compound; symmetry; case; functional; remark; result
MnMoV₂(110); Fm3̄m; thickness t = 4.2 Å; GGA-PBEsol; -; density of states within about 0.2 eV of the Fermi level 1.117 states/eV per atom
ordered FeGe₀.₅Si₀.₅; P4/mmm; -; mTASK; -; density of states within about 0.2 eV of the Fermi level 0.160 states/eV per atom
AsGa₃InSb₃; R3m; -; SOGGA; -; density of states within about 0.2 eV of the Fermi level 0.062 states/eV per atom
Al; R-3m; (10-11) surface, 12.2 Å film; r²SCAN; -; density of states within about 0.2 eV of the Fermi level 0.409 states/eV per atom
LaMg₂Sn₂Zn₂; -; (112̄0)-oriented film, with a thickness of about 9 Å, orientation given in the ordered crystal's own axes; GGA-PBEsol; -; density of states within about 0.2 eV of the Fermi level 0.419 states/eV per atom
BRh₃Sn(100); I4/mcm; thickness t = 11.4 Å; HSE; -; density of states within about 0.2 eV of the Fermi level 0.218 states/eV per atom
Ir3Rh2; I4/mmm; (110) surface, 7.6 Å film; r²SCAN; -; density of states within about 0.2 eV of the Fermi level 1.577 states/eV per atom
AsNdOZn; P4/nmm; -; EV93; -; "density of states within about 0.2 eV of the Fermi level 1.259 states/eV per atom; spin polarisation near the Fermi level 99.02 %; largest spin moment on one atom 2.906 μB"
Pd₂Te₃(112̄0); R3̄m; thickness t = 8.1 Å; GGA-PBEsol; -; density of states within about 0.2 eV of the Fermi level 0.507 states/eV per atom
InBNP; Cm; -; vdW-DF2; -; density of states within about 0.2 eV of the Fermi level 0.240 states/eV per atom
Co₃Ru₂; -; (001)-oriented film, t_film ≈ 13 Å, surface ∥ parent {110}_cubic, outermost Ru → Pd; r²SCAN; -; "density of states within about 0.2 eV of the Fermi level 0.921 states/eV per atom; spin polarisation near the Fermi level -58.26 %; largest spin moment on one atom 2.128 μB"
F₆PdTa; C2/m; 2D form, 2 layers thick; HSE06+D3(BJ); -; density of states within about 0.2 eV of the Fermi level 0.555 states/eV per atom
AsSc₂Te(112̄0); R3̄m; thickness t = 13.8 Å; HSE; -; density of states within about 0.2 eV of the Fermi level 0.391 states/eV per atom
Ga₂GeRh₂; P3̄m1; -; GGA-PBEsol; -; "density of states within about 0.2 eV of the Fermi level 0.522 states/eV per atom; shear modulus (Hill average) 47.44 GPa; Young's modulus (Hill average) 129.4 GPa; elastic constant C11 215.3 GPa; elastic constant C12 115.2 GPa; elastic constant C13 134.1 GPa"
AuCu₅; -; (101̄0)-oriented film, approximately 12 Å in thickness, {11-20}-oriented with respect to the parent hexagonal axes; r²SCAN; -; density of states within about 0.2 eV of the Fermi level 0.271 states/eV per atom
CoFePt₂(010); Cm; thickness t = 8.0 Å; HSE; -; "density of states within about 0.2 eV of the Fermi level 0.264 states/eV per atom; spin polarisation near the Fermi level -22.21 %; largest spin moment on one atom 3.554 μB"
CoGe₄Pt₂(010); C2/m; thickness t = 8.3 Å; r²SCAN; -; density of states within about 0.2 eV of the Fermi level 0.477 states/eV per atom
In₃S₂Se₂(110); C2/m; thickness t = 11.1 Å; BEEF-vdW; -; density of states within about 0.2 eV of the Fermi level 0.255 states/eV per atom
PtRh₂(100); I4/mmm; thickness t = 9.5 Å; rev-vdW-DF2; doubtful; density of states within about 0.2 eV of the Fermi level 1.773 states/eV per atom
Au₆Ca₂Sb(101̄0); P3̄m1; thickness t = 11.0 Å; HISS; -; density of states within about 0.2 eV of the Fermi level 0.279 states/eV per atom
Nb₂O₈TiW(010); Cmmm; thickness t = 3.4 Å; r²SCAN; -; density of states within about 0.2 eV of the Fermi level 0.736 states/eV per atom
NbS₄Te₂W₂; Cm; 2D form, 1-layer-thick film; rev-vdW-DF2; -; density of states within about 0.2 eV of the Fermi level 0.381 states/eV per atom
La4CoTe2; I4/mmm; (100) surface, 9.7 Å film; r2SCAN+rVV10; -; density of states within about 0.2 eV of the Fermi level 0.947 states/eV per atom
GaNi₂Ti; P4/mmm; -; optPBE-vdW; -; "density of states within about 0.2 eV of the Fermi level 0.814 states/eV per atom; mean Fermi velocity 2.685 10⁵ m/s"
Ta; Im-3m; (311) surface, 3.5 Å film; GGA-PBEsol; -; density of states within about 0.2 eV of the Fermi level 1.438 states/eV per atom
NiTi₃; -; (001)-oriented film, ~8 Å thick; r²SCAN; -; density of states within about 0.2 eV of the Fermi level 1.355 states/eV per atom
Ag₂Al₂Ba(100); P4/nmm; thickness t = 6.9 Å; HSE; -; density of states within about 0.2 eV of the Fermi level 0.522 states/eV per atom
MoPdTa₂(110); P4/mmm; thickness t = 9.1 Å; r2SCAN+SOC; doubtful; density of states within about 0.2 eV of the Fermi level 0.673 states/eV per atom
Ag₃Y₄Zn(110); P4/mmm; thickness t = 10.1 Å; r²SCAN; -; density of states within about 0.2 eV of the Fermi level 0.867 states/eV per atom
Mg2ScSn3; Cmmm; (010) surface, 21.4 Å film; BEEF-vdW; -; density of states within about 0.2 eV of the Fermi level 0.524 states/eV per atom
SrPdZnSn2; -; (100) film, about 9 Å thick (on the ordered crystal's own axes); GGA-PBEsol; doubtful; density of states within about 0.2 eV of the Fermi level 0.558 states/eV per atom
Au₂Cu₂PdZn₂(001); C2/m; thickness t = 6.3 Å; optB88-vdW; -; density of states within about 0.2 eV of the Fermi level 0.353 states/eV per atom